Sc at the Σ3 STGB (boundary plane (111), tilt axis [1-10]) in bcc Mo, on Mo sites, solute coverage 5.82 atoms/nm²
functional: PBEsol + Landauer transport
remark: the same calculation in r2SCAN missed its lab check on pure metals' clean boundaries; may not be converged
increase in resistance-area product over the clean boundary: 0.543 fΩ m²
RA product: 1.32 fΩ m²
electron reflection coefficient R (mean): 62.2 %
area-normalized Landauer conductance: 0.4725 ×10¹⁵ S/m²